* EuRhH<sub>3</sub> (europium rhodium hydride) (space group Pm-3m, no. 221): DFT-r2SCAN magnetic moment per atom 1.4 μ_B/atom
* Hg<sub>2</sub>ZnTe<sub>2</sub>Cl<sub>2</sub> (space group I2<sub>1</sub>2<sub>1</sub>2<sub>1</sub>, no. 24): r²SCAN+rVV10 magnetic moment per atom 0.0 μ_B/atom
* Na<sub>4</sub>Al<sub>3</sub>Ti<sub>3</sub>O<sub>12</sub>Cl (space group P-43n, no. 218): DFT-r2SCAN magnetic moment per atom 0.0 μ_B/atom
* Cs<sub>2</sub>CuSbCl<sub>6</sub> (space group Fm-3m, no. 225): DFT-r2SCAN magnetic moment per atom 0.0 μ_B/atom